gas-phase ion-pair formation e⁻ + PH2(SiMe3) → PH(SiMe3)⁺ (rearranged) + H⁻ + e⁻
functional: r2SCAN-D4//ωB97X-D3(BJ)
remark: not checked against measurements
thermochemical reaction threshold ΔE(0 K): 9.87 eV